Within r2SCAN, P substituting for O in InGaZnO4 (IGZO) [P2/m, No. 10] (cation-ordered structure, O site coordinated by 2 Ga + 2 Zn, average distance 2.03 Å, total magnetic moment 1 μB for q = 0 and 0 μB for q = -1, metastable configuration for q = -1) (remark: one charge is never the lowest (negative U); such barriers missed their lab check, and real ones can be far lower) is found to have a classical electron capture barrier at charge 0 from the configuration coordinate diagram of 0.16 eV, an E_b (Marcus), electron capture, q = 0 of 0.15 eV, a classical thermal barrier for hole capture from the 1D configuration-coordinate model, starting charge state -1 of 0.30 eV and a Marcus barrier height for hole trapping at the defect with charge -1 of 0.22 eV.
Within HISS, an Ag interstitial in beta-silicon nitride (net magnetization 0 μB (q = -1), 1 μB (q = -2)) (remark: one charge is never the lowest (negative U); one vibration describes it poorly; such barriers missed their lab check, and real ones can be far lower) is found to have a classical electron capture barrier at charge -1 from the configuration coordinate diagram of 0.61 eV.
Vanadium substituting for Hf in monoclinic hafnium oxide (net magnetization 1 μB (q = 0), 2 μB (q = -1)) was studied in HSE06 (remark: the host also self-traps holes; from an extrapolated curve; such barriers missed their lab check, and real ones can be far lower), where its classical thermal barrier for hole capture from the 1D configuration-coordinate model, starting charge state -1 equals 0.64 eV.
A Mg interstitial in diamond cubic silicon [Fd-3m, No. 227] (net magnetization 1 μB (q = +1), 0 μB (q = 0)) was studied in HSE06 (remark: depends on the cell's size; such barriers missed their lab check, and real ones can be far lower), where its classical electron capture barrier at charge +1 from the configuration coordinate diagram equals 0.11 eV.
Cr substituting for In in bixbyite indium oxide [Ia-3, No. 206] (6-fold O-coordinated In site, mean distance 2.19 Å, total magnetic moment 2 μB for q = +1 and 3 μB for q = 0, metastable configuration for q = 0) was studied in HISS (remark: such barriers missed their lab check, and real ones can be far lower), where its classical electron capture barrier at charge +1 from the configuration coordinate diagram equals 0.09 eV and its E_b (Marcus), electron capture, q = +1 equals 0.12 eV.
As substituting for Si in α-quartz silica [P3221, No. 154] (net magnetization 1 μB (q = 0), 0 μB (q = -1)) was studied in r2SCAN (remark: one charge is never the lowest (negative U); such barriers missed their lab check, and real ones can be far lower), where its classical electron capture barrier at charge 0 from the configuration coordinate diagram equals 0.29 eV, its E_b (Marcus), electron capture, q = 0 equals 0.36 eV, its classical thermal barrier for hole capture from the 1D configuration-coordinate model, starting charge state -1 equals 1.07 eV and its Marcus barrier height for hole trapping at the defect with charge -1 equals 0.54 eV.
A Zr vacancy in monoclinic zirconia [P21/c, No. 14] (μ_tot(q = -2) = 0 μB, μ_tot(q = -3) = 1 μB, q = -2 in a metastable atomic configuration) was studied in HSE06 (remark: one charge is never the lowest (negative U); one vibration describes it poorly; from an extrapolated curve; such barriers missed their lab check, and real ones can be far lower), where its classical electron capture barrier at charge -2 from the configuration coordinate diagram equals 0.06 eV and its E_b (Marcus), electron capture, q = -2 equals 0.00 eV.
Re substituting for Ga in alpha-gallium nitride (net magnetization 0 μB (q = +4), 1 μB (q = +3)) was studied in r2SCAN (remark: an unsure charge correction; one charge would lose its carrier to a band; from an extrapolated curve; such barriers missed their lab check, and real ones can be far lower), where its classical electron capture barrier at charge +4 from the configuration coordinate diagram equals 1.86 eV.
Within r2SCAN, substitutional Ag in diamond-cubic germanium [Fd-3m, No. 227] (net magnetization 1 μB (q = 0), 2 μB (q = -1)) (remark: the spin is unsure; the carrier changes its orbital on the way; depends on the cell's size; such barriers missed their lab check, and real ones can be far lower) is found to have a classical electron capture barrier at charge 0 from the configuration coordinate diagram of 0.24 eV, an E_b (Marcus), electron capture, q = 0 of 0.45 eV and a Marcus barrier height for hole trapping at the defect with charge -1 of 0.19 eV.
Within HISS, Ir substituting for Al in alpha-alumina (net magnetization 3 μB (q = +3), 2 μB (q = +2)) (remark: such barriers missed their lab check, and real ones can be far lower) is found to have a classical thermal barrier for hole capture from the 1D configuration-coordinate model, starting charge state +2 of 0.08 eV and a Marcus barrier height for hole trapping at the defect with charge +2 of 0.08 eV.
A Zr vacancy in ordered Hf0.5Zr0.5O2 [Pc, No. 7] (μ_tot(q = -2) = 0 μB, μ_tot(q = -3) = 1 μB, q = -3 in a metastable atomic configuration) was studied in r2SCAN (remark: one charge is never the lowest (negative U); one vibration describes it poorly; from an extrapolated curve; such barriers missed their lab check, and real ones can be far lower), where its classical electron capture barrier at charge -2 from the configuration coordinate diagram equals 0.08 eV.
Within HSE06, substitutional Ni in C (carbon) [Fd-3m, No. 227] (net magnetization 0 μB (q = +2), 1 μB (q = +1)) (remark: such barriers missed their lab check, and real ones can be far lower) is found to have a classical thermal barrier for hole capture from the 1D configuration-coordinate model, starting charge state +1 of 0.00 eV and a Marcus barrier height for hole trapping at the defect with charge +1 of 0.00 eV.